Simulation summary

Task: estimate the ωB97X-D3(BJ) result for gaseous SnEt2Cl2 (name: dichlorodiethyltin).
Answer: distance from central Sn to ligand C 2.116 Å, distance from central Sn to ligand Cl 2.330 Å, C–Sn–C interatomic angle 125 degrees, ∠C–Sn–Cl 106 degrees and Cl–Sn–Cl interatomic angle 105 degrees

Task: estimate the DD-RSH-CAM result for a substitutional iridium impurity at the tin site in rutile SnO2 (space group P4_2/mnm, No. 136).
Answer: r_min(Ir–O), charge state q = 0 1.98 Å, Δr(Ir) from the lattice site, q = 0 0.01 Å, r_min(Ir–O), charge state q = -1 2.06 Å and Δr(Ir) from the lattice site, q = -1 0.01 Å

Task: estimate the optB88-vdW on rev-vdW-DF2 geometries result for an ordered monolayer of the carboxylic acid C5H10O2 (R-COOH → RCOO* + ½ H2, R = butyl) on bare Ru(0001) surface (areal density 4.54 nm⁻², 2-molecule supercell) (remark: this kind of calculation missed its lab check; such changes were mostly too negative; noisy by about 0.05 eV).
Answer: coating-induced work function change -1.53 eV

Task: estimate the r2SCAN-D4/SMD//B3LYP-D4 with no outer waters result for the change from [Zr(NH3)(OH)4(H2O)] (distorted octahedron, spin multiplicity 1) to [Zr(NH3)(OH)4] (trigonal bipyramid, spin multiplicity 1) in aqueous medium (any H2O consumed or released counted as liquid water) (remark: not checked against measurements).
Answer: standard Gibbs energy change at 25 °C 7.5 kJ/mol

Q: What does r2SCAN+SOC give for PdP3 (space group Im-3, No. 204) (after r2SCAN structural relaxation)?
A: The ρ₀λ product (constant mean free path approximation) is 25.2 ×10⁻¹⁶ Ω m².

Q: What does rev-vdW-DF2//r2SCAN+rVV10 give for the reaction O-H* + Ru(EtCp)2 → O-Ru(EtCp)* + EtCpH (Ru(EtCp)2 = bis(ethylcyclopentadienyl)ruthenium) on a-WO3 surface (4.1 OH nm⁻²) representing the native oxide of tungsten (supercell area of 1.46 nm²) (remark: not checked against measurements; one patch of a glass that a learned potential made)?
A: The ΔE_r for forming the adsorbed products from the non-interacting reactants is -0.30 eV, the ΔE, separated reactants → separated products is 0.91 eV and the product desorption energy is 1.21 eV.

Q: What does ωB97X-D3(BJ) give for the silylation channel of the gas-phase TiBr4 + SiH4 reaction leading to Ti(SiH3)Br3 + HBr?
A: The d(Ti-Br) for the reacting bond of reactant 1 is 2.30 Å, the Mayer bond order of the first reactant's reacting titanium–bromine bond is 1.24, the Hirshfeld atomic charge on titanium in reactant 1 is 0.30 e, the R_H–Si (reacting bond in reactant 2) is 1.48 Å and the Mayer bond order of the reacting H-Si bond in the second reactant is 0.96.

Task: estimate the r2SCAN ΔSCF result for an In atom (neighbours O at 2.09, 2.16, 2.17, 2.24 and 2.33 Å; H at 1.88 Å; nearest metal Ga at 3.07 Å; 1.88 Å from the defect) at interstitial H (charge -1; as H on metal; nearest metals In at 1.9 Å, In at 1.9 Å, In at 2.9 Å, Zn at 3.3 Å and Ga at 3.4 Å) in non-crystalline In–Ga–Zn oxide with [In]:[Ga]:[Zn] = 2:1:1 (remark: not checked against measurements; a learned potential made the glass; usually not the lowest form at this charge; without the cell's charged background, about 0.2 eV higher per unit of positive charge).
Answer: In 3d BE shift vs. mean In BE of the defect-free film -0.27 eV